| compound | space group | case | functional | remark | result |
|---|---|---|---|---|---|
| hafnium oxide (HfO2) | Pca21, orthorhombic | W_Hf center, spin-1/2 center with charge +1 and roughly C1 symmetry | PBEsol on HSE06 geometries | the electron may be partly the host's own | total hafnium spin population 0.06 electrons; total oxygen spin population 0.25 electrons; total tungsten spin population 0.69 electrons |
| HfZrO4 | Pc | Sr on Hf's site next to a vacancy of O, polar orthorhombic phase, Hf and Zr in alternate (001) planes, charge -1, spin 1/2, on the O site with 2 Hf and 1 Zr at a mean 2.11 Å, about C1 symmetry | hybrid DFT (HSE06) | - | total hafnium spin population 0.17 electrons; total oxygen spin population 0.31 electrons; total strontium spin population 0.16 electrons; total zirconium spin population 0.36 electrons |